TiCr2 [Fd-3m], Si substituting for Cr, 1 in 16 / LDA (remark: doubtful: it includes the strain energy of another functional's geometry) / substitution energy: -1.35 eV
B2 UAs, (110) surface plane, 14.6 Å thick / r2SCAN+SOC (remark: doubtful: it includes the strain energy of another functional's geometry) / surface energy: 0.90 J/m2
GaSc [Cmcm, no. 63], (100) surface plane, 15.8 Å thick / HISS / calculated band gap: 0.00 eV
Pd5Au [C2/m], (010) surface, 8.3 Å film / PBEsol / work function: 4.85 eV
Lu₂Sr₂BaO₅Te [I4mm, no. 107] / HSE06 / energy of mixing from Sr3Lu2O5Te and Ba3Lu2O5Te in the P4/mmm structure: -7.929 meV/atom
NaRb₂AsF₆ [Fm-3m, no. 225], neutral arsenic vacancy defect (VAs), 40-atom supercell, elemental reference states / r²SCAN (remark: doubtful: it includes the strain energy of another functional's geometry) / defect formation energy: 4.57 eV
LaRh2Si2 [I4/mmm] / HSE06 (remark: doubtful: it includes the strain energy of another functional's geometry) / energy of formation: -1.28 eV/atom
SnGa₂Sc₅ [Fmmm, no. 69], zinc atom occupying a tin lattice site (ZnSn), site fraction 1/4 / r2SCAN+rVV10 / density of states within about 0.4 eV of the Fermi level: 0.965 states/eV per atom